crystal	space group	case	functional	remark	result
hexagonal VMoSi	P-62m	-	r²SCAN	-	density 6.908 g/cm³; mean distance to the nearest neighbour 2.498 Å; lattice constant a 6.796 Å; lattice constant c 3.155 Å; mean distance from V to its 11 nearest neighbours 2.741 Å
CdZn3Se2Te2	Pmm2	Cl substituting for Se (next to 4 Zn), 1 in 8	MACE-MPA-0+D3(BJ) (machine-learned potential)	-	substitution energy 0.1 eV
monoclinic TiHf5NbC7	Cm	nitrogen substituting for carbon (site 2 of 7), on 1 of 21 sublattice sites	r²SCAN	-	lattice constant a 5.603 Å; lattice constant b 3.235 Å; lattice constant c 18.54 Å; mean distance from the doped site to its 6 nearest neighbours 2.273 Å; change in volume per atom -0.267 %
tetragonal Ba2SrGa	P4/mmm	lanthanum substituting for barium, on 1 of 16 sublattice sites	HSE	-	density of states within about 0.4 eV of the Fermi level 0.789 states/eV per atom
tetragonal Zr2Ru3In	P4/mmm	gold substituting for ruthenium (next to 6 Ru and 8 Zr), on 1 of 12 sublattice sites	r²SCAN	doubtful	substitution energy 0.3 eV
orthorhombic CdHg2S3(100) surface	Cmc21	18.6 Å thick layer	MS1	-	calculated smallest direct gap 0.981 eV
In3P2Sb	P3m1	neutral P interstitial, 48-atom cell, from the pure elements	GGA-PBEsol	-	defect formation energy 2.2 eV
ZrGeSSe3	Cmc21	Ta substituting for Zr, 1 in 6	TM	doubtful: the moment doesn't fit the electron count, so bands are partly filled on this k-mesh	calculated widest gap near the Fermi level 0.357 eV; calculated gap between filled and empty levels 0.000 eV
monoclinic Sn4PbGe3Se2Te6	Pm	-	HSE	-	calculated band gap 0.4 eV
monoclinic In2ZrCl6(001) surface	C2/m	17.2 Å thick layer	HSE	doubtful: it includes the strain energy of another functional's geometry	surface energy 0.0 J/m2
orthorhombic EuF3	-	-	HSE	-	net moment 1.5 μB/atom
tetragonal BaRuP(100) surface	P4/nmm	6.0 Å thick layer	vdW-DF2	-	surface energy 0.8 J/m2
orthorhombic Ca6Pd5Ag	Cmmm	neutral vacancy on the calcium sublattice (next to 2 Ag, 6 Ca and 6 Pd), supercell size: 36 atoms	r²SCAN	-	density of states within about 0.4 eV of the Fermi level 0.351 states/eV per atom
tetragonal Co2NiAg(100) surface	I4/mmm	5.4 Å thick layer	HSE	doubtful	work function 4.1 eV
Nb3B2	P4/mbm	Lu substituting for Nb (6-fold site), 8.33% Lu	HSE	-	density of states within about 0.4 eV of the Fermi level 0.298 states/eV per atom
MoWGa4Sb2O16	Immm	-	MACE-MPA-0 (machine-learned potential)	-	bulk modulus 185 GPa
IrGaGe2	Cmcm	(001) surface, 11.7 Å film	r²SCAN	-	mean distance to the nearest neighbour 2.526 Å; distance between the film's outermost nuclei 10.69 Å; shortest distance between two atoms 2.476 Å
rhombohedral HfZr3WC5	R3m	neutral hafnium antisite on the zirconium site (site 2 of 3), 30 atoms per supercell, pure elements as reference	PET-MAD-S 1.6 (machine-learned potential)	doubtful: the cells may differ in a second way, such as a distortion that only some of them made, so their differences needn't come from the stated change	defect formation energy -0.2 eV
hexagonal CaAuSb	P63mc	-	TASK	-	calculated band gap 0.0 eV
cubic Rh2ZnGe(110) surface	Fm-3m	6.3 Å thick layer	r²SCAN	-	mean distance to the nearest neighbour 2.544 Å; distance between the film's outermost nuclei 4.669 Å; shortest distance between two atoms 2.487 Å
tetragonal Ti3MoRu2(110) surface	P4/mmm	8.7 Å thick layer	HSE	-	calculated band gap 0.0 eV
ZrAg2In	P4mm	(110) surface, 9.0 Å film	r2SCAN+D3(BJ)-ATM	-	calculated band gap 0.0 eV
orthorhombic Ca3MgS3O	Amm2	-	MACE-MPA-0 (machine-learned potential)	-	energy of formation -2.1 eV/atom
Fe3Al	Fm-3m	Li substituting for Al, 1 in 8	r²SCAN	-	density of states within about 0.4 eV of the Fermi level 0.699 states/eV per atom; spin polarisation near the Fermi level -52.29 %; net spin moment of the cell 60.46 μB; largest spin moment on one atom 2.825 μB